DFT results

Formula  Symmetry  System  Method  Bader charge on He [e]  He Bader volume [Å^3]
cubic trimolybdenum silicide  Pm-3n, #223  He interstitial, ground-state configuration, He adjacent to 3 Mo and 2 Si  DFT (r2SCAN)  -0.16  3.4